compound; space group; functional; compression modulus [GPa]; measured
Ba3Au2In; P4/mmm; r2SCAN; 31; -
Ba3MnSb2O6; P-3m1; r2SCAN+U; 77; -
ZrIrGa; P-62m, hexagonal; r2SCAN; 178; -
MnCu7; Fm-3m; r2SCAN; 149; -
SrPdGa3; I4mm, tetragonal; r2SCAN; 72; -
CrSnSe3; R-3, rhombohedral; r2SCAN+rVV10; 39; -
vanadium dibromide; P-3m1, trigonal; r2SCAN+U+rVV10; 23; bulk modulus = 23.9 GPa
Ni5PtAl6; Cmmm; r2SCAN; 181; -
Ag3WO3F3; R3; r2SCAN; 59; -
C12H10ClNO2Ru; P-1, triclinic; r2SCAN+rVV10; 16; -
InGaVF6; P312, trigonal; r2SCAN+U; 40; -
Sc4Mg3Rh; P4/mmm, tetragonal; r2SCAN; 58; -